{"formula": "ScZn2Ga2 intermetallic", "sg": "I4/mmm, no. 139", "case": "(1 0 0) face, 5.9 Å thick layer", "xc": "PBEsol", "calculated band gap [eV]": 0.00}